Formula & Symmetry & Theory & Result \\
\hline
MgBeTe$_{2}$ & Pna2$_{1}$ & r²SCAN & rigidity modulus 23 GPa; E 58 GPa \\
BaBe$_{2}$(PO$_{4}$)$_{2}$ & P-3m1 & r2SCAN0 & magnetization M 0.00 μB per atom \\
Ruddlesden-Popper Ba2ZrO4 & I4/mmm & r²SCAN & theoretical density 5.97 g/cm³; formation energy with respect to competing phases -10 meV/atom \\
Ti2In2N & R-3m & r2SCAN+DMFT at 600 K with a fixed double counting & magnetic-ion share of the DMFT DOS at the gap edge where that share is smaller (0 if gapless or if a wide band sets the gap) 0.00 % \\